Computed values

| Compound | Symmetry | System | Method | Remark | Result |
|---|---|---|---|---|---|
| ZrPt<sub>2</sub>SSe<sub>5</sub> | P3m1 | uniaxial strain ∥ [0001]: +2.25% | rVV10 | without LO-TO splitting | highest optical phonon frequency at Γ 291 1/cm |
| SnPb3STeSe2 | Pmm2 | +2% uniaxial strain along [100], other dimensions held | r2SCAN | - | strain energy per atom 2.941 meV per atom; σ (uniaxial, tension positive) 1.551 GPa |
| ordered Ti<sub>0.2</sub>Zr<sub>0.8</sub> | R-3m | - | r2SCAN | - | average volume per atom 21.8 Å^3/atom |
| Ca<sub>2</sub>WO<sub>5</sub> | C2 | - | HISS | - | computed energy band gap 5.78 eV |